{"compound": "BN", "space_group": "F4̄3m, no. 216", "system": "O-vacancy pair (O_N–V_B), charge 0, spin 1, about C3v symmetry, nucleus: B with 4 N at 1.56 Å, 2.89 Å from the atom with the most spin, mean of 3 alike", "method": "r2SCAN on HSE06 geometries", "remark": "in a test radical the isotropic part was over 25% off the all-electron value", "a_iso(¹¹B) [MHz]": -1.39, "axial part b of the boron-11 hyperfine tensor (where A∥ = a + 2b) [MHz]": 0.37}